Calculated properties

- BiSbSeSTe in P2/m: DFT-LDA ΔE$_{mix}$ vs. P2/m BiSbSe$_{2}$Te and P2/m BiSbS$_{2}$Te -0.376 meV per atom